DFT results

Compound, Space group, System, Theory, Remark, Result
RbKC2O2, Cmcm, +3% uniaxial strain along [010], HSE06, -, unit-cell parameter a 5.744 angstrom; cell length b 13.35 angstrom; c lattice constant 5.729 angstrom; crystal density 2.729 g/cm^3; average nearest-neighbor distance 1.778 angstrom; minimum first-shell coordination distance d_min of O 1.300 angstrom
AlMn₂W, #123, -, PBEsol, doubtful, net spin moment 0.17 μ_B/atom
CsPbSb, P63mc, -, vdW-DF-C09, -, second-order elastic constant C13 15.21 GPa; second-order elastic constant C33 35.29 GPa; second-order elastic constant C44 15.51 GPa; ν_VRH 0.284; longitudinal acoustic velocity (polycrystalline average) 2.494 km/s; aggregate shear-wave velocity VS 1.371 km/s
C₆H₆F₈O₆, #15, -, rVV10, -, computed band gap Eg 4.74 eV